DFT results

Within r²SCAN+rVV10, Cu₂PdPt₈(001) (space group C2/m, #12) (d_slab = 11.8 Å) is found to have a density of states within about 0.2 eV of the Fermi level of 1.162 states/eV per atom.
SnPb₅S₃Se₃ (space group P3m1, #156) was studied in DFT (PBEsol), where its elastic constant C33 equals 79.37 GPa, its elastic constant C44 equals 48.26 GPa and its Poisson's ratio (Hill average) equals 0.264.